Computed values

With HSE06-D3(BJ)//r²SCAN+rVV10, we obtain for a neutral Al atom on Ga's site in clean GaN(0001)-2×2 with Ga adatoms, strained by +3.0% in its plane (1.11 nm² surface cell) (remark: r2SCAN+rVV10 missed its lab check) a segregation energy from the fifth atomic layer to an adatom's place (negative if favourable) of 2.07 eV, a segregation energy from the fifth atomic layer to the top atomic layer (a site that bears an adatom) (negative if favourable) of 0.60 eV, a segregation energy from the fifth atomic layer to the top atomic layer (a threefold site) (negative if favourable) of 0.35 eV and an E$_{seg}$ (atomic layer 5 → 3, negative if favorable) of -0.10 eV.